First-principles data

rhombohedral UPbBa₃S₆ (R3̄c, No. 167) by r2SCAN+rVV10 → conduction-band effective mass 28.00 m0
Zn3(HPO4)(SeO3)2·H2O (P-1) by DFT (r2SCAN) → conduction-band effective mass 3.00 m0
trigonal Rb₃TlSe₂O₈ (P3̄m1, No. 164) by DFT (r2SCAN) → conduction-band effective mass 0.58 m0
tetragonal Li₂RbH₃ (I4/mmm, No. 139) by DFT (r2SCAN) → conduction-band effective mass 0.52 m0
orthorhombic AgRbCsP (Ama2, No. 40) by r2SCAN+rVV10 → conduction-band effective mass 0.55 m0
monoclinic C₁₉H₁₃BrO₂ (P2₁, No. 4) by r2SCAN+rVV10 → conduction-band effective mass 4.40 m0
doubly ordered perovskite WNiHoNaO₆ by r2SCAN+U → conduction-band effective mass 11.00 m0
MnMo2O8 (P-1) by r2SCAN+U+rVV10 → conduction-band effective mass 3.30 m0
triclinic C₁₂H₈AgF₃N₂O₄S (P1̄, No. 2) by r2SCAN+rVV10 → conduction-band effective mass 9.10 m0
tetragonal calcium hafnate (CaHfO₃) (P4mm, No. 99) by DFT (r2SCAN) → conduction-band effective mass 0.63 m0
trigonal VLiRbCl₆ (P312, No. 149) by r2SCAN+U+rVV10 → conduction-band effective mass 17.00 m0
monoclinic C₃H₇ClOSn (P2₁/c, No. 14) by r2SCAN+rVV10 → conduction-band effective mass 1.50 m0
orthorhombic Ag₃N₅O₆ (Cmc2₁, No. 36) by DFT (r2SCAN) → conduction-band effective mass 2.20 m0
orthorhombic Rb₂P₃ (Fddd, No. 70) by r2SCAN+rVV10 → conduction-band effective mass 0.99 m0
KBiMnCl6 (P-31c) by r2SCAN+U+rVV10 → conduction-band effective mass 1.60 m0
monoclinic AgCsPS₃ (C2/m, No. 12) by r2SCAN+rVV10 → conduction-band effective mass 0.47 m0
rhombohedral CeHO (R3̄m, No. 166) by DFT (r2SCAN) → conduction-band effective mass 4.20 m0
monoclinic C₄H₁₀N₄O₂ (C2/c, No. 15) by r2SCAN+rVV10 → conduction-band effective mass 16.00 m0
rhombohedral TiIn₂CaO₆ (R3, No. 146) by DFT (r2SCAN) → conduction-band effective mass 0.49 m0
trigonal CaBa₂Se₃ (P3̄m1, No. 164) by r2SCAN+rVV10 → conduction-band effective mass 0.42 m0
monoclinic BiAgSr₂O₆ (P2₁/c, No. 14) by DFT (r2SCAN) → conduction-band effective mass 3.60 m0
monoclinic CrS₂IO₈ (C2/m, No. 12) by r2SCAN+U → conduction-band effective mass 1.10 m0
monoclinic C₁₂H₁₆N₆O₂ (C2/c, No. 15) by r2SCAN+rVV10 → conduction-band effective mass 5.90 m0
monoclinic C₁₂H₉Cl₂N₅OZn₂ (C2/c, No. 15) by r2SCAN+rVV10 → conduction-band effective mass 12.00 m0